Calculated properties

- tetragonal Nb4O6Sr (P4/mmm, no. 123), Sr(3d) photoemission peak, reference: strontium, in space group 225: r2SCAN binding energy with respect to E_F 135.09 eV, core-level shift (CLS) 0.89 eV, initial-state term of the binding energy shift ΔE_B -0.25 eV, final-state screening contribution to the chemical shift 1.14 eV
- tetragonal BaNi2P2 (I4/mmm, no. 139), Ba(3d) photoemission peak, reference: barium, in space group 229: r2SCAN binding energy with respect to E_F 779.77 eV, core-level shift (CLS) -0.73 eV, initial-state term of the binding energy shift ΔE_B -1.20 eV, final-state screening contribution to the chemical shift 0.47 eV